{"compound": "ordered AlSb0.5As0.5", "space_group": "P-4m2, no. 115", "system": "K substitutional on Al, chemically ordered alloy, elemental reservoirs (Δμ_i = 0 for all species)", "method": "r²SCAN+rVV10 with HSE06 band edges", "remark": "not converged with the cell's size; not checked against measurements", "defect formation enthalpy with the Fermi energy at midgap [eV]": 2.67, "defect charge state q (E_F at midgap) [e]": 0.00}
{"compound": "H-terminated Si0.5Ge0.5(100)-(2×1) with one H per dimer atom", "system": "etch step (*Ge)(*Si)(*SiH)GeF + HF(g) + H2O(g) → (*Ge)(*SiH)GeF2 + *SiH + H2O(g) (HF breaking the Ge-Si back bond, with H2O as the proton's relay), at the Ge initially bonded to F (1.77 Å), Si (2.40 Å), Si (2.47 Å) and Ge (2.44 Å), breaking its 2.40 Å bond, 1.22 nm² cell", "method": "r²SCAN+rVV10", "remark": "one random arrangement of the alloy", "d(Ge–F) of the new bond in the product [Å]": 1.75, "d(Si–H) of the new bond in the product [Å]": 1.49}
{"compound": "GaAs(110) (clean surface)", "system": "etch step CH3F(g) → CH3 (on 1 As) + F (on 1 Ga) (CH3F breaking its C-F bond), lateral cell size: 1.35 nm²", "method": "transition-state theory on RPBE//r²SCAN+rVV10", "remark": "not checked against measurements", "log10(r/s⁻¹) for barrier crossing per vacant site from the gas at 1 Torr and 25 °C": -14.9, "log10(r/s⁻¹) for barrier crossing per vacant site from the gas at 1 Torr and 250 °C": -7.7, "log10(r/s⁻¹) for barrier crossing per vacant site from the gas at 1 Torr and 600 °C": -3.6}
{"compound": "Mn at the Σ13 (31-40)[0001] symmetric tilt grain boundary in hcp Ru", "system": "substituting for Ru 3.2 Å from the boundary plane, one solute atom per 0.83 nm²", "method": "r2SCAN", "remark": "this method missed its lab check", "solute segregation energy, referenced to a substitutional site in bulk Ru (negative values favour segregation) [eV]": -0.14}
{"compound": "bare monoclinic-phase HfO2 (-111) substrate", "system": "surface O atom (bonded to 3 Hf, and to Si of the adsorbate; 0.5 Å below the adsorbate-free surface's top heavy atom) beside intact adsorbed SiH2(NHtBu)2, adsorbate coverage of 0.76 per nm²", "method": "HSE06 ΔSCF on r²SCAN+rVV10 geometries", "remark": "its lab check passed, but had no case like this; at best metastable, as a reacted form is lower", "E_B(O 1s) (adsorbate-free surface E_vac = 0, calibrated to one experimental line) [eV]": 536.26, "E_B(O 1s) − E_B(substrate O 1s) [eV]": 0.78}
{"compound": "pristine α-Al2O3(1-102)", "system": "ordered monolayer of the thiol C6H6S (R-SH → RS* + H*, R = phenyl, H* on a surface anion), 2.74 molecules/nm², 2 per cell", "method": "BEEF-vdW on rev-vdW-DF2 geometries", "remark": "this kind of calculation missed its lab check; such changes were mostly too negative", "work function shift relative to the uncoated surface, from the vacuum potential step in the absence of band bending [eV]": 0.08}
{"compound": "AlAs (space group F-43m) doped with Si to 1.4×10²¹ cm⁻³ (6.25% substitution of As)", "system": "without spin-orbit coupling, periodic arrangement of neutral dopant atoms, undoped bulk r2SCAN cell dimensions", "method": "TASK on r²SCAN geometries", "remark": "not checked against measurements", "free-hole count per dopant": 1}
{"compound": "third transition state in the aqueous cleavage of the Ge-O bond of Ge(OH)3-OSiH3 (a cluster model of SiGe's oxide) by HF", "system": "6 further explicit waters, etchant at 1 mol/L, associative path; at this point: Ge-O breaks", "method": "B3LYP-D4/C-PCM", "interatomic distance r(Ge-O) for the bond to the departing group [Å]": 2.514, "imaginary frequency magnitude [cm^-1]": 101}
{"compound": "hydroxylated α-cristobalite SiO2(101) (single silanols, 4.9 OH/nm²)", "system": "band of the antisymmetric C-H stretch of CH3 bonded to O (6 modes per cell) at the reacting site after the step O-H* + Si(nPr)(OMe)3 → O-Si(OMe)3* + C3H8, slab model with a cell area of 1.6 nm²", "method": "r²SCAN+rVV10", "remark": "such values missed their lab check in r2SCAN+rVV10; the product may have lower forms", "ω_harm (intensity-weighted mean) [cm^-1]": 3109, "anharmonic wavenumber ν̃_anh (Morse approximation) [cm^-1]": 2979, "vibrational wavenumber in the harmonic approximation with hydrogen exchanged for deuterium [cm^-1]": 2307}
{"compound": "bare tetragonal SrTiO3(001), TiO2-ended", "system": "ordered monolayer of the thiol C12H26S (R-SH → RS* + H*, R = dodecyl, H* on a surface anion), 3.3 molecules per nm², 1 per cell", "method": "rev-vdW-DF2", "remark": "this kind of calculation missed its lab check", "film thickness from the topmost atom of the uncoated substrate to the topmost atom of the monolayer, ignoring hydrogen [Å]": 11.8}
{"compound": "Ge(111):Cl", "system": "reaction GeCl2(g) + Cl* → GeCl3* (insertion in a surface bond) at a surface Ge atom, 1.25 nm² simulation cell", "method": "rev-vdW-DF2//r²SCAN+rVV10", "remark": "not checked against measurements", "E_ads of the unreacted molecule (negative = bound) [eV]": -0.27, "ΔE_rxn from the separated reactants to the product [eV]": 0.02}
{"compound": "WCl5 adsorbed on fluorinated rutile SnO2(110), with 4.7 terminal F and 4.7 bridging F per nm²", "system": "coverage 0.78 per nm², intact", "method": "RPBE-D3//r²SCAN+rVV10", "remark": "not checked against measurements; a self-trapped state could be lower; the gap nearly closes, so it's sensitive to the cell and method; depends on the slab's thickness", "adsorption energy (negative if bound) [eV]": -1.57}
{"compound": "a-GaZnO (Ga:Zn = 1:5)", "system": "Zn atom (bonded to 3 O and 1 H; to 4 O without the defect; 1.81 Å from the defect) at an O vacancy holding two H (charge 0; as two H on metals; the missing O was bonded to 2 Ga and 1 Zn; nearest metals Ga at 1.8 Å, Zn at 2.0 Å, Ga at 2.8 Å, Zn at 3.2 Å and Zn at 3.3 Å)", "method": "HSE06 on r²SCAN geometries", "remark": "such values missed their lab check; a learned potential made the glass; includes a lasting rearrangement of the glass", "⁶⁷Zn quadrupolar coupling constant C_Q [MHz]": 22.2}
{"compound": "amorphous In-Ga-Zn-O (In:Ga:Zn = 3:1:2)", "system": "Zn atom (bonded to 4 O; 3.84 Å from the defect) at an O vacancy holding two H (charge 0; as two H on metals; the missing O was bonded to 2 In, 1 Ga and 1 Zn; nearest metals In at 2.0 Å, In at 2.2 Å, Ga at 2.3 Å, Zn at 2.8 Å and Ga at 3.3 Å)", "method": "HSE06 on r²SCAN geometries", "remark": "such values missed their lab check; a learned potential made the glass; includes a lasting rearrangement of the glass", "⁶⁷Zn quadrupolar coupling constant C_Q [MHz]": 38.3}
{"compound": "ZnO (wurtzite), Na content 16.7% and Y content 16.7% of cation sites", "system": "zero pressure, single Zn32Na8Y8O48 SQS realization, lowest switching path found with all atoms free to move independently, 48 f.u.", "method": "LDA", "remark": "not checked against measurements", "ferroelectric switching barrier [meV per formula unit]": 22.2}
{"compound": "CuAl2", "space_group": "I4/mcm", "system": "Ru-O pair (Ru on Cu's site and interstitial O), θ phase structure, 96-site supercell, 5.71 Å apart, sharing no host neighbours, O beside 4 Al", "method": "RPBE on rescaled r²SCAN geometries", "remark": "not checked against measurements; may not be converged with the k-mesh", "E_b (positive if bound) [eV]": 0.015}